Within HSE06 on r2SCAN+rVV10 geometries, Ce substituting for Al at the 180° domain wall on (11$\bar{2}$0) in wurtzite AlN (armchair-type IDB, defect with net charge +1e, defect coverage of one per 107 Å², planar wall displacement) (remark: not checked against measurements; uncorrected for its images' field, which can attract the wall) is found to have an activation energy for the domain wall to step through the defect (easier direction) of 1.561 eV, an activation energy of the single wall step that crosses the defect, taken in the harder direction of 1.561 eV, an overall migration barrier of the domain wall past the defect in the easier direction of 2.092 eV and an overall migration barrier of the domain wall past the defect in the harder direction of 2.131 eV.

Sc substituting for Al paired with an N vacancy at the 180° domain wall on (21$\bar{3}$0) in wurtzite AlN (kinked IDB*, kink spacing 2½ cells, migrating by kink motion, charge state +1, defect at fractional coordinates (0.333, 0.667, 0) and (0.333, 0.667, -0.5) of the nonpolar parent cell, one defect per 82 Å² of wall) was studied in r2SCAN+rVV10 (remark: not checked against measurements; uncorrected for its images' field, which can attract the wall), where its activation energy for the domain wall to step through the defect (easier direction) equals 0.580 eV, its activation energy of the single wall step that crosses the defect, taken in the harder direction equals 0.621 eV, its overall migration barrier of the domain wall past the defect in the easier direction equals 1.358 eV and its overall migration barrier of the domain wall past the defect in the harder direction equals 1.512 eV.